First-principles data

formula  space group  method  net moment [μB/atom]
rhombohedral LiI3 (lithium iodide)  R32  r2SCAN+D4  0.00
WTc4  I4/m  r2SCAN meta-GGA  0.00
orthorhombic CsLi2Cl3 (cesium lithium chloride)  Cmcm  r2SCAN+rVV10  0.00
tetragonal ordered Mg1.5Hg0.5Pd  P4/mmm  r2SCAN meta-GGA  0.00
hexagonal NSc2Se  P6_3/mmc  r2SCAN meta-GGA  0.00
hexagonal Sb3SeTi2Zr3  P6_3/mcm  r2SCAN meta-GGA  0.00
SrLuTcH6  R3m  r2SCAN meta-GGA  0.00
monoclinic Ba2CaLaSb3 (barium calcium lanthanum antimonide)  Cc  r2SCAN+rVV10  0.00
orthorhombic Na-Rh-Sn compound NaRhSn2  Cmcm  r2SCAN meta-GGA  0.00
monoclinic K2CdSnS4 (potassium cadmium tin sulfide)  C2  r2SCAN meta-GGA  0.00
triclinic CuIIn2Se3  P1  r2SCAN+rVV10  0.00
monoclinic Li2BiInS4 (lithium bismuth indium sulfide)  P2/c  r2SCAN meta-GGA  0.00
trigonal LaMgCuP2 (lanthanum magnesium copper phosphide)  P3m1  r2SCAN meta-GGA  0.00
orthorhombic AlVO4 (aluminum vanadium oxide)  C222_1  r2SCAN meta-GGA  0.00
KBa2Bi3O9  P-3m1  r2SCAN meta-GGA  0.00
orthorhombic Sr2Rh2Ir3B4 (strontium rhodium iridium boride)  F222  r2SCAN meta-GGA  0.00
triclinic K2Li3LuO4 (potassium lithium lutetium oxide)  P-1  r2SCAN meta-GGA  0.00
hexagonal LiO3P  P6_4  r2SCAN+rVV10  0.00
rhombohedral CuSb2Te4Tl  R3m  r2SCAN meta-GGA  0.00
MgCdAs4  F222  HSE06 hybrid DFT  0.00
rhombohedral TlRhSe2 (thallium rhodium selenide)  R-3m  r2SCAN+rVV10  0.00
cubic URu3C (uranium ruthenium carbide)  Pm-3m  DFT (PBEsol)  0.20
BaF  P4/nmm  vdW-DF3-opt2  0.00
monoclinic YPaAl2C3 (yttrium protactinium aluminum carbide)  Cm  r2SCAN meta-GGA  0.00
hexagonal ScMgSi (scandium magnesium silicide)  P-62m  r2SCAN meta-GGA  0.29
NaBiS2  I41/amd  r2SCAN+rVV10  0.00
orthorhombic BCaLaO4  Pnma  r2SCAN meta-GGA  0.00
monoclinic LiBiCl4 (lithium bismuth chloride)  P2/c  r2SCAN+rVV10  0.00
monoclinic Cu2CoRhO4 (copper cobalt rhodium oxide)  C2/m  r2SCAN meta-GGA  0.00
rhombohedral La2SiTe  R-3m  r2SCAN+rVV10  0.00
cubic Ni4Zn3Ge5 (nickel zinc germanide)  P-43m  DFT (PBEsol)  0.00
orthorhombic Ba2LaGaO5 (barium lanthanum gallium oxide)  Ama2  r2SCAN meta-GGA  0.00